First-principles data

According to HSE06@PBE, the (010) surface of SnGe2STe2 (space group Cm) (6.3 Å film) has a calculated band-gap energy of 0.94 eV.
At the r2SCAN+rVV10 level, a (100) slab of HfTiSi₂ (≈7-Å-thick layer with the outermost Ti substituted by Nb, indices in the ordered crystal's lattice basis) shows a calculated band-gap energy of 0.00 eV.
At the PBE0@PBE level, a 2D form of ZrSn₃S₈ (space group C2/m) (2-layer-thick film) shows a calculated band-gap energy of 2.47 eV.
According to HSE06@PBE, the CsTlI₂(10-10) surface (space group P-3m1) (d_slab = 13.5 Å) has a calculated band-gap energy of 3.61 eV.
According to PBE, the CrB-type YGe(0 1 0) surface (d_slab = 16.1 Å) has a calculated band-gap energy of 0.00 eV. Measurements on bulk YGe (Cmcm) find a band gap of 0 eV (metallic, no gap).
At the PBE level, the BaLi₂GeS₄(1 0 0) surface (space group I-42m) (d_slab = 6.7 Å) shows a calculated band-gap energy of 2.66 eV. Experimentally, bulk BaLi2GeS4 (tetragonal, I-42m) has a band gap of 3.66 eV.
According to PBE, a (110) slab of AlRu (with a thickness of about 8 Å) has a calculated band-gap energy of 0.00 eV.
At the PBEsol level, the Nb₆AsP₅(0 1 0) surface (space group Imm2) (d_slab = 10.1 Å) shows a calculated band-gap energy of 0.00 eV.